PBEsol gives VAlC2 (P63mc) a lattice constant a of 3.292 Å, a lattice constant c of 9.822 Å, a density of 3.673 g/cm³, a mean distance to the nearest neighbour of 1.901 Å and a shortest distance between two atoms of 1.834 Å. PBEsol gives Al2B4N3P3 (Cm) a lattice constant a of 11.45 Å, a lattice constant b of 3.015 Å, a lattice constant c of 7.537 Å, a density of 3.082 g/cm³, a mean distance to the nearest neighbour of 1.759 Å and a β of the conventional cell of 105.9 °. PBE+D3(BJ) predicts that 1T-HfSe2 (P-3m1) has a lattice constant a of 3.720 Å, a lattice constant c of 6.085 Å, a density of 7.661 g/cm³, a mean distance to the nearest neighbour of 2.670 Å and a mean spacing of the layers of 6.085 Å. Experimentally, it has a = 3.748, c = 6.159 Å (octahedral coordination) and a density of 7.46 g/cm³. PBEsol predicts that Si2CGe (P63mc) has a lattice constant a of 3.436 Å, a lattice constant c of 11.86 Å, a density of 3.857 g/cm³, a mean distance to the nearest neighbour of 2.039 Å and a shortest distance between two atoms of 1.914 Å.